Simulation summary

## amorphous InGaZnO4 with 6.9 OH per nm², Ga atom (bonded to 3 C, and to O of the surface) of intact adsorbed GaEt3, coverage 0.86 per nm²
HSE06 ΔSCF on r²SCAN+rVV10 geometries results
remark: its lab check passed, but had no case like this; one small patch, and a learned potential made the glass; the surface is metastable, as it has a lower form
gallium 2p3/2 core-electron binding energy shift (ΔCEBE) from the same level in the substrate: -1.00 eV

## α-quartz SiO2 (P3221), C on O's site next to interstitial F, in its lowest form at each charge
HSE results
remark: the supercell may bias an open shell's anisotropy; not checked against measurements
CTL (0/-1) referenced to the valence band edge, cell volume changed hydrostatically by -1.5%: 5.578 eV
CTL (0/-1) referenced to the valence band edge, cell volume changed hydrostatically by +1.5%: 5.569 eV
(0/-1) charge transition level above the VBM at -2% biaxial strain in the (001) plane: 5.606 eV
(0/-1) charge transition level above the VBM at +2% biaxial strain in the (001) plane: 5.533 eV
(0/-1) charge transition level above the VBM at -1% strain under uniaxial stress along [100], most favorable defect orientation: 5.581 eV
(0/-1) charge transition level above the VBM at +1% strain under uniaxial stress along [100], most favorable defect orientation: 5.557 eV